DFT results

| Formula | Functional | Remark | Migration barrier of the interstitial N (along [1-10]) [eV] | Migration barrier of the interstitial N (along [11-1]) [eV] |
|---|---|---|---|---|
| N diffusion along the bcc W Σ3[1-10](112) STGB | RPBE | the same calculation in r2SCAN missed its lab check | 1.71 | 1.87 |